{"compound": "As2 Ga3 Sb1", "space_group": "P3m1", "system": "neutral missing Sb atom (site 1 of 2), relative to the pure elements, supercell of 48 atoms", "method": "vdW-DF", "remark": "doubtful: it includes the strain energy of another functional's geometry", "formation energy [eV]": 0.62}